Calculated properties

BEEF-vdW on rev-vdW-DF2 geometries run on bare Ir(111), ordered monolayer of the alcohol C18H38O (R-OH → RO* + ½ H2, R = octadecyl), 3.93 molecules per nm², 1 per cell (remark: this kind of calculation missed its lab check; such changes were mostly too negative) finished: change in work function on coating = -1.09 eV
optB88-vdW on rev-vdW-DF2 geometries run on clean rutile TiO2 (110) surface, ordered monolayer of the carboxylic acid C8H8O2 (R-COOH → RCOO* + H*, R = benzyl, H* on a surface anion), 5.23 molecules/nm², 2 per cell (remark: this kind of calculation missed its lab check; sensitive to the slab's thickness; such changes were mostly too negative; not every molecule is bonded to the surface; protons moved, so the layer isn't quite the equation's product) finished: change in work function on coating (the step in the vacuum level, with no band bending) = -1.86 eV
rev-vdW-DF2 run on adsorbate-free Al(111) surface, ordered monolayer of the thiol C4H10S (R-SH → RS* + ½ H2, R = butyl), 4.84 molecules/nm², 1 per cell (remark: this kind of calculation missed its lab check; such changes were mostly too negative; a thicker slab binds a little more weakly) finished: change in work function on coating = -0.97 eV
r2SCAN+rVV10 on rev-vdW-DF2 geometries run on bare rutile GeO2(110), ordered monolayer of the phosphonic acid C4H11O3P (R-PO(OH)2 → RPO3H* + H*, R = butyl, H* on a surface anion), 3.74 molecules per nm², 2 per cell (remark: this kind of calculation missed its lab check; sensitive to the slab's thickness; such changes were mostly too negative; a proton has passed between the heads, so the equation gives their average form) finished: change in work function on coating (the step in the vacuum level, with no band bending) = -2.27 eV